Calculations on Li4Al3Ge3O12Br [P-43n] with r2SCAN (remark: without LO-TO splitting) yield a highest Γ-point phonon frequency of 913 cm-1.
Calculations on orthorhombic Sm2ZrS5 [No. 62] with r2SCAN (remark: without LO-TO splitting) yield a highest Γ-point phonon frequency of 350 cm-1.
With r2SCAN, we obtain for pyrochlore Dy2Tc2O7 (remark: without LO-TO splitting) a highest Γ-point phonon frequency of 747 cm-1.
With r2SCAN, we obtain for Sr3GdRhO6 [R-3c] (remark: without LO-TO splitting) a highest Γ-point phonon frequency of 570 cm-1.
With r2SCAN+U, we obtain for monoclinic Sr2Co(SeO3)2Cl2 [No. 14] (remark: without LO-TO splitting) a highest Γ-point phonon frequency of 842 cm-1.
With r2SCAN+U, we obtain for monoclinic Y2CoPtO6 [No. 14] (remark: without LO-TO splitting) a highest Γ-point phonon frequency of 619 cm-1.
Calculations on rhombohedral Sc6ReO12 [No. 148] with r2SCAN (remark: without LO-TO splitting) yield a highest Γ-point phonon frequency of 812 cm-1.
Calculations on monoclinic HfZr2S6 [No. 12] with r2SCAN+rVV10 (remark: without LO-TO splitting) yield a highest Γ-point phonon frequency of 339 cm-1.
Calculations on tetragonal SrSnO3 [No. 140] with r2SCAN (remark: has imaginary modes; without LO-TO splitting) yield a highest Γ-point phonon frequency of 772 cm-1.
Calculations on tetragonal CdBe4Te5 [No. 119] with r2SCAN+rVV10 (remark: without LO-TO splitting) yield a highest Γ-point phonon frequency of 518 cm-1.
Calculations on orthorhombic KP4N7 [No. 62] with r2SCAN (remark: without LO-TO splitting) yield a highest Γ-point phonon frequency of 1349 cm-1.
With r2SCAN, we obtain for tetragonal Ca2SnO4 [No. 138] (remark: has imaginary modes; without LO-TO splitting) a highest Γ-point phonon frequency of 773 cm-1.